Calculated properties

[DFT (r2SCAN)] AuCuTeSe₃ [P2₁/m, No. 11], Bi-for-Te substitution, 1 of 8 replaced: substitution energy = 0.79 eV
[DFT-LDA] MgZnGaAl₂ [I4mm, No. 107], In-for-Al substitution, 1 of 10 replaced (remark: doubtful: it includes the strain energy of another functional's geometry): substitution energy = 0.39 eV
[hybrid DFT (HSE06)] WSTe, Bi-for-Te substitution in a sheet, 1 of 12 replaced (remark: doubtful: it includes the strain energy of another functional's geometry): substitution energy = 1.67 eV
[DFT-LDA] MnRhSi [Pnma, No. 62], Au-for-Rh substitution, 1 of 8 replaced (remark: doubtful: it includes the strain energy of another functional's geometry): substitution energy = 1.51 eV
[DFT-LDA] Ag3SbSe3 [R-3], P substituting for Sb, 1 in 4 (remark: doubtful: it includes the strain energy of another functional's geometry): substitution energy = 1.47 eV
[DFT (r2SCAN)] ordered Hf₀.₅Zr₀.₅Ir₂Zn [P4/mmm, No. 123], Sc-for-Zr substitution, 1 of 4 replaced: substitution energy = -0.06 eV
[r²SCAN+rVV10] lithium niobite (LiNbO₂), Pb-for-Nb substitution, 1 of 8 replaced: substitution energy = 7.90 eV
[DFT (PBEsol)] Au₈Ga₃Sn₂ [C2/m, No. 12], Ge-for-Ga substitution (8-fold site), 1 of 6 replaced: substitution energy = 0.48 eV